Calculated properties

PdSe$_2$ in P6$_3$/mmc, external pressure of 3 GPa / GGA-PBE (remark: doubtful: it includes the strain energy of another functional's geometry) / enthalpy relative to the octahedral (1T) structure: 251.5 meV/atom